{"formula": "VAlO3", "sg": "R-3, No. 148", "case": "-4.5% biaxial strain in the (0001) plane", "xc": "LAK", "magnetic moment per atom [μ_B/atom]": 0.40}
{"formula": "AlB5N4P2", "sg": "Cm", "xc": "GFN1-xTB (tight binding)", "remark": "doubtful: it relaxed to a cell whose proportions differ from the given one's by over 8%", "cell volume per atom [Å³/atom]": 13.0}